We ran TASK on an O dangling bond with a single Hf back neighbor near the interface of an amorphous HfO2 film on monolayer WS2 (2.0 Å into the amorphous HfO2 from interface 1) (remark: one site in one model; one charge is only metastable; the same calculation in HSE06 missed its lab check) and found that its E_t − E_V (+1/0, ML WS2) is -0.10 eV.

When a single Cu adatom on a clean TiN(111) slab terminated by Ti is calculated with r²SCAN+rVV10 (remark: this method missed its lab check on metal adatoms; the slab's magnetism may be an artefact), the adsorption energy relative to the free atom (negative = bound) is -3.817 eV.

We ran B3LYP-D4/C-PCM on the first intermediate in the aqueous cleavage of the Si-O bond of Si(OH)2F-OSiH3 (a cluster model of SiO2) by H2SO4 (3 further explicit waters, etchant at 1 mol/L, its parts already together, associative path; at this point: adduct) and found that its Si–O distance to the leaving group is 1.635 Å.

We ran rev-vdW-DF2 on the reaction Cu(P(CH3)3)* → Cu* + P(CH3)3* on Al-terminated θ-CuAl2(001) precovered with 10.9 Al per nm² (1.46 nm² cell) (remark: this method missed its lab check on clean surfaces' barriers) and found that its reaction barrier measured from the adsorbed reactant is 0.71 eV, its reverse barrier referenced to the products adsorbed separately is 0.64 eV and its transition-state energy relative to that on the clean surface, both referenced to the gas phase is -0.46 eV.

When decomposition of adsorbed CH2NH to adsorbed CH2 and adsorbed NH on the Ru(0001) surface is calculated with rev-vdW-DF2 (remark: this method missed its lab check), the reaction barrier measured from the adsorbed reactant is 1.07 eV and the transition-state level on the energy profile, with the gas-phase reactant as zero is -0.88 eV.

When the perovskite compound SrSnO3 (stress-free, space group Pnma, pseudocubic axes a ≤ b ≤ c, single domain at 0 K and fixed strain) is calculated with PBEsol, the lowest principal static dielectric constant is 15.8, the second-largest principal static dielectric constant is 17.5 and the static dielectric constant κ along the highest-permittivity principal axis is 18.0.

When an O interstitial in rutile magnesium fluoride in P4_2/mnm, no. 136 (in the growth that favours it most, with chemical potentials relative to the elements of -1.1 eV for O) is calculated with r²SCAN with HSE06 band edges (remark: a lower state may be missing; not checked against measurements), the defect formation energy of the +1 charge state for E_F at the valence band edge is 3.12 eV, the defect formation energy of the 0 charge state for E_F at the valence band edge is 4.74 eV, the defect formation energy of the -1 charge state for E_F at the valence band edge is 9.41 eV and the defect formation energy with E_F halfway between the VBM and CBM is 4.68 eV.

We ran ωB97M-V//ωB97X-D3(BJ) on the gas-phase dissociative ionization e⁻ + dmamp → (CH3)2NCH2C(O)CH3 + CH3⁺ + 2 e⁻ (parent molecule: 1-dimethylamino-2-methyl-2-propoxyl radical) (remark: not checked against measurements) and found that its minimum energy thermochemically required for the reaction at 0 K is 9.91 eV.